Calculated properties

| Crystal | System | Theory | Remark | Fermi level above EV at which the stable charge state changes between 0 and -1, for a hydrostatic volume change of -1.5% [eV] | Fermi level above EV at which the stable charge state changes between 0 and -1, for a hydrostatic volume change of +1.5% [eV] | Thermodynamic transition level ε(0/-1) relative to the valence band maximum under -2% biaxial strain in the (001) plane [eV] | Thermodynamic transition level ε(0/-1) relative to the valence band maximum under +2% biaxial strain in the (001) plane [eV] | Fermi level above EV at which the stable charge state changes between 0 and -1, at -1% strain under uniaxial stress along [100] [eV] | Fermi level above EV at which the stable charge state changes between 0 and -1, at +1% strain under uniaxial stress along [100] [eV] |
|---|---|---|---|---|---|---|---|---|---|
| ferroelectric orthorhombic HfO2 | complex formed by a H interstitial and Ta substituting for Hf, global-minimum configuration found for each charge state | hybrid DFT (HSE06) | the supercell may bias an open shell's anisotropy; not checked against measurements | 4.898 | 4.756 | 4.712 | 4.859 | 4.812 | 4.839 |